Computed values

dissociation of adsorbed AlCl3F into AlCl3* and F* on Al-terminated ZrAl3(110) (D0₂₃ structure); rev-vdW-DF2; aluminum-fluorine distance in the activated complex (bond being broken): 2.71 Å; magnitude of the imaginary vibrational wavenumber at the saddle point, slab kept rigid: 63 cm⁻¹; net adsorbate charge at the transition state from Bader analysis: -2.15 e; ZPE correction to the forward barrier: -0.01 eV